With PBEsol, we obtain for Nb$_2$WCo$_4$Ag [Pmmm] (under uniaxial strain of -1.5% in the [100] direction) a mean atomic volume of 13.1 Å³/atom.
Calculations on Mn$_2$NiSn [P4/mmm] with r2SCAN yield a volumetric mass density of 7.871 g cm⁻³, a mean nearest-neighbour (NN) spacing of 2.747 Å, a lattice constant a of 3.885 Å, a unit-cell edge length c of 4.015 Å and a mean distance between the manganese site and the 12 closest atoms of 2.778 Å.
With HSEsol, we obtain for TlIF6 [R-3m] (on the lattice of CsIF6) a computed energy band gap of 4.82 eV.
With rev-vdW-DF2, we obtain for HfPtVS$_6$ [P312] an electronic density of states near the Fermi level (within about 0.4 eV) of 0.396 states/eV per atom, a spin polarisation in the vicinity of the Fermi level of 84.92 % and a maximum site-projected spin moment of 1.076 Bohr magnetons.